First-principles data

We ran r2SCAN+rVV10 on the band of the antisymmetric N-C stretch of CH3 bonded to N (the highest in wavenumber of 3 such; one mode per cell) at the reacting site after the step Hf-O-H* + SiH(NMe2)3 → Hf-O-SiH(NMe2)2* + HNMe2 (earlier: HfCl4 binds at O-H and loses Cl as HCl, then H2O replaces the grafted group's Cl with OH, releasing HCl (three times)) on α-cristobalite SiO2(101) with 4.9 single silanols per nm² (1.6 nm² cell) (remark: such values missed their lab check in r2SCAN+rVV10; the product may have lower forms) and found that its band position (harmonic approximation) is 1204 cm⁻¹ and its harmonic frequency ω of the deuterated analog (D for H) is 1197 cm⁻¹.